Formula  System  Theory  Remark  Quadrupole coupling constant C_Q of ¹¹⁵In [MHz]  Electric-field-gradient (EFG) asymmetry η
amorphous In-Zn oxide (In:Zn = 5:1)  In atom (bonded to 6 O; 3.02 Å from the defect) at an O vacancy holding two H (charge 0; as two H on metals; the missing O was bonded to 3 In; nearest metals In at 1.8 Å, In at 2.2 Å, In at 2.3 Å, In at 3.1 Å and In at 3.3 Å)  DFT-r2SCAN  such values missed their lab check, which had only other elements; a learned potential made the glass; includes a lasting rearrangement of the glass  -224  0.73